Simulation summary

Within revM06, HgF (I4/mmm) is found to have a calculated band gap Eg of 3.8 eV.
GaBr2I (P-1) (at 6 GPa) was studied in r2SCAN+D3(BJ), where its volume equals 27 Å³/atom.
W2CoPt (Pmm2) was studied in PET-OMat-S (machine-learned potential) (remark: without LO-TO splitting), where its highest Γ-point phonon frequency equals 192 cm^-1.
Within r2SCAN, GaAl2P2Sb (I-4m2) ((001) biaxial strain, ε = +2%) is found to have a volume of 24 Å³/atom.
Within MS0, K6OTe2 (Fm-3m) is found to have a volume of 34 Å³/atom.
WRuCu2 (I-4m2) was studied in TASK, where its DOS within ~0.2 eV of EF equals 0.432 states/eV per atom and its average Fermi velocity equals 3.371 10⁵ m/s.
Within PBEsol, WGe2 (I4/mmm) (ε = +1.5% along [100], all other strain components zero) is found to have a wavenumber of the lowest-lying optical phonon at the Brillouin zone centre (negative if imaginary) of 163.5 cm^-1.
Within r2SCAN, Mn2SnNi9 (P-3m1) is found to have a wavenumber of the lowest-lying optical phonon at the Brillouin zone centre (negative if imaginary) of 104.1 cm^-1.